## rhombohedral Bi3Ba8SbBr4 [R-3m]
r²SCAN+rVV10 results
size of the Sb NMR quadrupolar coupling CQ: 81.9 MHz
highest nuclear quadrupole resonance frequency of antimony: 24.6 MHz

## monoclinic cesium yttrium scandium selenide Cs3YSc2Se6 [C2/m]
r²SCAN+rVV10 results
conduction-band effective mass: 0.56 m₀

## orthorhombic vanadium silicide V6Si5 [Ibam]
r²SCAN results
d ln M/d ln V: 7.71
bulk modulus under hydrostatic loading: 179 GPa

## orthorhombic ruthenium aluminum germanide Ru2AlGe [Pmma]
r²SCAN results
hyperbolic bandwidth: 0.00 eV
mean imaginary part of the interband dielectric function from 800 to 2500 nm: 6.5

## orthorhombic Y-Ir-In compound Y6Ir2In [Immm]
r²SCAN results
N(EF) including spin-orbit coupling: 0.72 per eV per atom

## monoclinic Rh-Ir compound Rh7Ir3 [C2/m]
r²SCAN results
absorption cross section per unit volume of a small sphere in water from 400 to 700 nm: 6.3 μm²/μm³
absorption cross section per unit volume of a small sphere in water from 700 to 1350 nm: 1.5 μm²/μm³

## tetragonal calcium gallium germanide Ca2Ga7Ge [P-4m2]
r²SCAN results
size of the Ge NMR quadrupolar coupling CQ: 40.4 MHz
highest nuclear quadrupole resonance frequency of germanium: 6.73 MHz

## triclinic zinc iron neptunium oxide Zn2FeNpO6 [P-1]
r²SCAN+U results
volume per atom: 11.9 A^3/atom

## cubic potassium strontium iridium hydride KSrIrH6 [F-43m]
r²SCAN results
volume per atom: 12.9 A^3/atom

## triclinic YPSe2S2 [P-1]
r²SCAN+rVV10 results
elastic stiffness constant C44: 7.5 GPa
elastic stiffness constant C55: 11.2 GPa
elastic stiffness constant C66: 14.9 GPa
elastic stiffness constant C14: 3.3 GPa
elastic stiffness constant C15: -4.9 GPa
elastic stiffness constant C16: -11.9 GPa

## tetragonal lanthanum yttrium bismuth oxide LaYBiO2 [I4mm]
r²SCAN results
orbital-resolved DOS at EF for La 5d (eV⁻¹ per La atom): 0.062
orbital-resolved DOS at EF for La 4f (eV⁻¹ per La atom): 0.020
orbital-resolved DOS at EF for Y 4d (eV⁻¹ per Y atom): 0.058
orbital-resolved DOS at EF for Bi 6s (eV⁻¹ per Bi atom): 0.013
orbital-resolved DOS at EF for Bi 6p (eV⁻¹ per Bi atom): 0.49
orbital-resolved DOS at EF for O 2p (eV⁻¹ per O atom): 0.011

## tetragonal zirconium titanium antimonide ZrTiSb [I4/mmm]
r²SCAN results
maximum sphere-projected spin moment: 0.55 Bohr magnetons

## Mg2Rh2Ga [P4/mbm]
r²SCAN results
elastic stiffness constant C11: 209 GPa
elastic stiffness constant C12: 137 GPa
elastic stiffness constant C13: 64.9 GPa
elastic stiffness constant C33: 149 GPa
elastic stiffness constant C44: 45.5 GPa
elastic stiffness constant C66: 81.7 GPa

## orthorhombic La-In-Sn compound La2In2Sn [Cmcm]
r²SCAN results
indium 5p occupation number per atom: 2.2
In 5p-band center vs. EF (occupied states): -2.31 eV
tin 5s occupation number per atom: 1.3
Sn 5s-band center vs. EF (occupied states): -7.41 eV
tin 5p occupation number per atom: 2.9
Sn 5p-band center vs. EF (occupied states): -2.08 eV

## IrAsP [P21/c]
r²SCAN results
K/G: 1.48
compressional wave velocity: 5.96 km/s
transverse acoustic velocity: 3.56 km/s
vm: 3.94 km/s
Debye temperature (ΘD): 461 K
κ_min: 1.1 W m⁻¹ K⁻¹

## monoclinic Sr-Cu-In compound SrCuIn [C2/m]
r²SCAN results
ε2 at 0.5 eV excluding the intraband (Drude) term: 59
ε2 at 0.75 eV excluding the intraband (Drude) term: 33
ε2 at 1 eV excluding the intraband (Drude) term: 32
ε2 at 1.25 eV excluding the intraband (Drude) term: 25
ε2 at 1.5 eV excluding the intraband (Drude) term: 20
ε2 at 2 eV excluding the intraband (Drude) term: 9.8